Computed values

Calculations on the gas-phase dissociation SnMe2(NH2)⁻ → SnMe(NH2) + CH3⁻ with ωB97M-V//ωB97X-D3(BJ) (remark: not checked against measurements) yield a D(0 K) of 2.81 eV.

Calculations on the gas-phase dissociation GeMe2Br2⁺ → GeMeBr2⁺ + CH3 with ωB97M-V//ωB97X-D3(BJ) (remark: not checked against measurements) yield a D(0 K) of 1.25 eV.

With ωB97M-V//ωB97X-D3(BJ), we obtain for the gas-phase dissociation ZrCpBr2⁻ → ZrBr2⁻ + Cp (remark: not checked against measurements; a ground state's spin is unsure) a D(0 K) of 4.29 eV.

Calculations on the gas-phase dissociation Hf(NMe2)2(OH)2⁺ → Hf(NMe2)2(OH) + OH⁺ with ωB97M-V//ωB97X-D3(BJ) (remark: not checked against measurements) yield a D(0 K) of 11.60 eV.

Calculations on the gas-phase dissociation NH2F⁻ (in loosely held pieces) → NHF⁻ (as loosely held pieces) + H with ωB97M-V//ωB97X-D3(BJ) (remark: not checked against measurements) yield a D(0 K) of 3.82 eV.

With ωB97M-V//ωB97X-D3(BJ), we obtain for the gas-phase dissociation FCN⁺ → CF⁺ + N (parent molecule: cyanogen fluoride) (remark: not checked against measurements) a D(0 K) of 3.27 eV.

Calculations on the gas-phase Cl-loss channel [BCl3]⁺ → [BCl2]⁺ + Cl with ωB97M-V//ωB97X-D3(BJ) (remark: not checked against measurements) yield a D(0 K) of 0.96 eV.

Calculations on the gas-phase dissociation TaF(NH2)⁺ → TaF⁺ + NH2 with ωB97M-V//ωB97X-D3(BJ) (remark: not checked against measurements; a ground state's spin is unsure) yield a D(0 K) of 4.91 eV.

With ωB97M-V//ωB97X-D3(BJ), we obtain for the gas-phase dissociation HfCl4(CO)⁻ → HfCl4⁻ + CO (remark: not checked against measurements) a D(0 K) of 0.91 eV.

With ωB97M-V//ωB97X-D3(BJ), we obtain for the gas-phase dissociation TiMeCl3⁺ → TiMeCl2⁺ + Cl (remark: not checked against measurements) a D(0 K) of 2.47 eV.

With ωB97M-V//ωB97X-D3(BJ), we obtain for the gas-phase dissociation SiCpF⁺ → SiCp⁺ + F (remark: not checked against measurements) a D(0 K) of 2.88 eV.

Calculations on the gas-phase dissociation CHF2CN⁻ (much stretched) → CHFCN + F⁻ (parent molecule: difluoroacetonitrile) with ωB97M-V//ωB97X-D3(BJ) (remark: not checked against measurements; the ion is at best metastable; a dipole-bound anion wouldn't show in this basis) yield a D(0 K) of 1.02 eV.

With ωB97M-V//ωB97X-D3(BJ), we obtain for the gas-phase dissociation SiH(OEt)2⁻ → SiH(OEt) + OEt⁻ (remark: not checked against measurements) a D(0 K) of 2.97 eV.

With ωB97M-V//ωB97X-D3(BJ), we obtain for the gas-phase fragmentation of the rearranged CH2FO⁺ cation to O⁺ and neutral CH2F (parent molecule: fluoromethoxy radical) (remark: not checked against measurements; unsure, as CCSD(T) disagrees) a D(0 K) of 11.04 eV.

With ωB97M-V//ωB97X-D3(BJ), we obtain for the gas-phase dissociation ZrCl3(SMe)⁺ → ZrCl3⁺ + SMe (remark: not checked against measurements) a D(0 K) of 2.20 eV.

Calculations on the gas-phase dissociation SiF(OEt)⁺ → SiF + OEt⁺ (rearranged) with ωB97M-V//ωB97X-D3(BJ) (remark: not checked against measurements) yield a D(0 K) of 1.86 eV.

Calculations on the gas-phase dissociation SnMeF2⁺ → SnMeF⁺ + F with ωB97M-V//ωB97X-D3(BJ) (remark: not checked against measurements) yield a D(0 K) of 3.89 eV.

With ωB97M-V//ωB97X-D3(BJ), we obtain for the gas-phase dissociation ScMe2(OH)⁺ → ScMe(OH)⁺ + CH3 (remark: not checked against measurements) a D(0 K) of 0.79 eV.

With ωB97M-V//ωB97X-D3(BJ), we obtain for the gas-phase dissociation LaCl2(OiPr)⁻ → LaCl2 + OiPr⁻ (remark: not checked against measurements) a D(0 K) of 4.31 eV.

Calculations on the gas-phase dissociation ZrCp(NH2)3⁻ → Zr(NH2)3 + Cp⁻ with ωB97M-V//ωB97X-D3(BJ) (remark: not checked against measurements; more diffuse functions might bind the anion more; the ion is at best metastable) yield a D(0 K) of 1.94 eV.

With ωB97M-V//ωB97X-D3(BJ), we obtain for the gas-phase dissociation CF3OCH3⁻ (in loosely held pieces) → CF3 + OCH3⁻ (parent molecule: methyl trifluoromethyl ether) (remark: not checked against measurements) a D(0 K) of 3.47 eV.

Calculations on gas-phase fragmentation of the CoF(OH)⁻ anion to Co(OH)⁻ and atomic fluorine with ωB97M-V//ωB97X-D3(BJ) (remark: not checked against measurements) yield a D(0 K) of 5.85 eV.

With ωB97M-V//ωB97X-D3(BJ), we obtain for the dissociation of gaseous GeHI⁺ into GeI and H⁺ (remark: not checked against measurements) a D(0 K) of 7.25 eV.

Calculations on the gas-phase dissociation SnHMe⁻ → SnH⁻ + CH3 with ωB97M-V//ωB97X-D3(BJ) (remark: not checked against measurements) yield a D(0 K) of 2.13 eV.